Computed values

BEEF-vdW run on double perovskite LiLa2NbO6, +4.5% shear strain between [001] and [010] finished: calculated bandgap = 3.36 eV
WC run on ordered Mg0.4Cd0.6Se0.6S0.4 in Cm finished: calculated bandgap = 1.28 eV